{"compound": "interstitial-type O defect near the boundary of a SiO2 layer on Si3N4", "system": "5.8 Å from interface 1 on the a-SiO2 side, q = 0: 1 O + 1 Si neighbours, q = -2: 2 Si neighbours", "method": "TASK", "remark": "one site in one model; shallow levels aren't counted; the defect moves or rebonds away from this site; its depth differs with its charge", "thermodynamically stable charge state for all Fermi levels in the gap of amorphous Si3N4 [e]": -2}